Calculated properties

Calculations on monoclinic gallium oxide (under biaxial strain of -1.5% in the (001) plane) with HSEsol yield a calculated E_g of 4.1 eV. As measured, unstrained Ga2O3 (C2/m) has a band gap of 4.8 eV.
Calculations on Li2TeI6 (space group R-3) with HSE06+D3 (remark: without LO-TO splitting) yield a highest phonon wavenumber at q = 0 (without LO–TO splitting) of 235 cm-1.